| Compound | Space group | Case | Method | Formation energy [eV] |
|---|---|---|---|---|
| Hf2ZrTiSe8 | P3m1 | neutral F in an interstitial position, 36-atom simulation cell, with respect to the elemental phases | rVV10 | -1.9 |